First-principles data

r2SCAN+rVV10 gives Bi₄Zr [I4̄2m] a σ_abs/V for a small spherical nanoparticle in water at λ = 400–700 nm of 12 μm²/μm³ and a σ_abs/V for a small spherical nanoparticle in water at λ = 700–1350 nm of 3.8 μm²/μm³.

DFT (r2SCAN) predicts that ZrCo4Pt [F-43m] has a reflectance at 450 nm of 55 %, a reflectance at 550 nm of 52 %, a reflectance at 633 nm of 56 % and a reflectance at 650 nm of 58 %.

DFT (r2SCAN) gives As₂CoPd₂Rh [P4̄m2] a compression modulus of 170 GPa.

hybrid DFT (HSE06) gives N₄Tb₃Y [Cmmm] (remark: 4f levels left out) a computed minimum direct energy gap of 0.86 eV.

DFT (r2SCAN) predicts that LiSr3RhO6 [R-3c] has a Rh–O nearest-neighbor distance of 1.97 Å, a Li–O nearest-neighbor distance of 2.25 Å and a Sr–O nearest-neighbor distance of 2.48 Å.

hybrid DFT (HSE06) predicts that O₃PdSr [P6₃mc] has a computed minimum direct energy gap of 3.54 eV and a computed band gap in the presence of spin-orbit coupling of 3.27 eV.

DFT (r2SCAN) gives La2GdO3 [P-3m1] (remark: metallic, and in good metals electrons carry most of the heat) a bulk-to-shear modulus ratio of 1.90, a compressional wave velocity of 5.28 km/s, a transverse elastic wave velocity v_t of 2.94 km/s, an average elastic wave velocity v_m of 3.27 km/s, a Debye temperature θ_D of 385 K and a minimum lattice thermal conductivity of 0.97 W/m·K.

DFT (r2SCAN) gives GaIrLa₂ [P2₁/m] a ΔH_f of -0.7 eV per atom.

DFT (r2SCAN) predicts that Na₂S [P6₃/mmc] has a m_n* parallel to the (001) plane of 0.28 mₑ and an electron effective mass m_e* along the c direction of 0.29 mₑ.

DFT (r2SCAN) predicts that Ba3AuGa [C2/m] has a magnetization M of 0.0 Bohr magnetons per atom.

hybrid DFT (HSE06) gives ClTe₂TlU [P2₁/m] a computed minimum direct energy gap of 1.81 eV.

DFT (r2SCAN) predicts that Pt8Ge2B [C2/m] has a σ_abs/V for a small spherical nanoparticle in water at λ = 400–700 nm of 15 μm²/μm³ and a σ_abs/V for a small spherical nanoparticle in water at λ = 700–1350 nm of 4.4 μm²/μm³.

r2SCAN+rVV10 shifted to the HSE06 gap predicts that Bi₂ErSe₆Tl₃ [C2/m] (remark: 4f levels left out) has a computed excess of the optical onset over the energy gap of 0.68 eV, a direct absorption edge (α = 10 μm⁻¹) of 2.23 eV, a coefficient of direct absorption for 589 nm light of 7.4 per μm and a theoretical maximum power conversion efficiency of a 0.5 μm thick solar cell from direct absorption of 14.6 %.

DFT (r2SCAN) predicts that Au₄Ca₃Sb₂ [C2/m] has a DOS at the Fermi level (SOC included) of 0.25 per eV per atom.

r2SCAN+U predicts that colquiriite-type CaCrF₆Li has a n(Cr 3d) per atom summed over filled states of 3.9, a mean energy of the filled chromium 3d states measured from the valence band edge of -1.98 eV, a n(F 2p) per atom summed over filled states of 5.7 and a mean energy of the filled fluorine 2p states measured from the valence band edge of -3.55 eV.

r2SCAN+rVV10 predicts that BrCu₂IO₄Ra₄ [P2/m] has an unsigned quadrupole coupling constant (QCC) of Br of 28.8 MHz and a highest Br NQR frequency of 14.5 MHz.

DFT (r2SCAN) predicts that ScTaMn4 [R3m] has an unscreened Drude plasma energy of 3.03 eV, a lowest bare plasma energy over all polarisations of 2.83 eV, a lowest plasmon energy ħω_pl of 17.12 eV, a solar absorptance at zero transmittance of 42 %, a luminous transmittance T_lum for a 10 nm thin film of 19 % and a width of the hyperbolic region of 0.00 eV.

r2SCAN shifted to the HSE06 gap predicts that Li₃NaNp₂Se₆ [C2/m] has a static index of refraction (electronic only) of 2.57, an electronic dielectric constant of 6.60, a refractive index at 589 nm of 2.99, a double refraction at long wavelengths of 0.258, an optical birefringence at 589 nm of 0.562 and a direct absorption edge (α = 1 μm⁻¹) of 1.63 eV.

DFT (r2SCAN) gives Eu₃MgO₉Ta₂ [P3̄m1] an unsigned quadrupole coupling constant (QCC) of Ta of 173 MHz and a highest Ta NQR frequency of 37.1 MHz.

DFT (r2SCAN) gives In₂LaMgZn [I4̄m2] a reflectance at 450 nm of 55 %, a reflectance at 550 nm of 56 %, a reflectance at 633 nm of 53 % and a reflectance at 650 nm of 53 %.

DFT (r2SCAN) predicts that AlGaGe₂Sr₃ [Imm2] has an Im ε_inter at ħω = 0.5 eV of 4.2, an Im ε_inter at ħω = 0.75 eV of 3.9, an Im ε_inter at ħω = 1 eV of 9.2, an Im ε_inter at ħω = 1.25 eV of 10, an Im ε_inter at ħω = 1.5 eV of 9.2 and an Im ε_inter at ħω = 2 eV of 14.

DFT (r2SCAN) predicts that InPr₂Pt₂ [P4/mbm] has a smallest platinum–platinum separation d_min of 2.86 Å, a Pr–Pt nearest-neighbor distance of 2.95 Å and a Pt–In nearest-neighbor distance of 3.10 Å.

r2SCAN+U predicts that AmCr₂O₁₄P₄ [P1̄] has a modulus of the Cr atomic spin moment with SO coupling of 2.47 μB and a modulus of the Am atomic spin moment with SO coupling of 6.24 μB.

r2SCAN shifted to the HSE06 gap predicts that inverse spinel Ga₂MgO₄ [Imma] has a direct absorption edge (α = 1 μm⁻¹) of 4.62 eV, a computed excess of the optical onset over the energy gap of 0.07 eV, a direct absorption edge (α = 10 μm⁻¹) of 5.50 eV, a coefficient of direct absorption for 589 nm light of 0.00 per μm and a theoretical maximum power conversion efficiency of a 0.5 μm thick solar cell from direct absorption of 0.0 %.

DFT (r2SCAN) gives MoTaW [P3m1] a ΔH_f of -0.1 eV per atom.

DFT (r2SCAN) gives RhCuGa6 [Cmmm] a Cu–Ga nearest-neighbor distance of 2.49 Å, a Rh–Ga nearest-neighbor distance of 2.50 Å and a smallest gallium–gallium separation d_min of 2.59 Å.

r2SCAN+rVV10 gives C₁₃H₂₀O₂ [Cc] an electron effective mass for density of states calculations of 9.4 mₑ, a conduction band effective density of states N_c at 300 K of 7.3e+20 cm^-3, an energy separation between the two lowest conduction bands of 0.04 eV, a m_h* of 8.5 mₑ, an effective hole mass for density of states calculations of 7.3 mₑ and a valence band effective density of states N_v at 300 K of 4.9e+20 cm^-3.

r2SCAN+U+rVV10 shifted to the HSE06 gap predicts that Cl₈Co₂CsPd [R3̄] has a static index of refraction (electronic only) of 2.12, an electronic dielectric constant of 4.48, a refractive index at 589 nm of 2.19, a double refraction at long wavelengths of 0.122, an optical birefringence at 589 nm of 0.379 and a direct absorption edge (α = 1 μm⁻¹) of 1.48 eV.

DFT (r2SCAN) gives AsPd₅Pt [P4/mmm] an elastic shear modulus of 52.7 GPa, a Young's modulus E of 144 GPa, a Poisson's ratio ν of 0.37, a ρ of 12.2 g/cm³, a bulk modulus B of 181 GPa and a universal anisotropy index A^U of 0.56.

DFT (r2SCAN) predicts that AsC₂SV₄ [P6̄m2] has a N_3d(E_F) of V in states/(eV·V atom) of 0.99, a N_2p(E_F) of C in states/(eV·C atom) of 0.063, a N_4s(E_F) of As in states/(eV·As atom) of 0.015, a N_4p(E_F) of As in states/(eV·As atom) of 0.18 and a N_3p(E_F) of S in states/(eV·S atom) of 0.12.

DFT (r2SCAN) predicts that ClO₁₂P₃Sr₅ [P6₃/m] has a VB1–VB2 splitting of 0.00 eV.

DFT (r2SCAN) gives Ir₆RhV [P4/mmm] a D(E_F) of 0.86 per eV per atom.